First-principles data

cubic BN (space group F-43m), point defect Mo_i, charge-neutral
functional: DFT (r2SCAN)
d_NN(Mo–N): 2.05 Å
radial force constant of the shortest Mo–N pair: 19.0 eV/Å²
distance from Mo to each of its 2nd to 3rd closest N neighbors: 2.05 Å
k_stretch(Mo–N) for the 2nd–3rd closest N atoms to Mo: 17.8 eV/Å²
interatomic distance r between Mo and its 4th–6th closest N atoms: 2.07 Å
radial spring constant between molybdenum and the 4th to 6th closest nitrogen atoms: 17.9 eV/Å²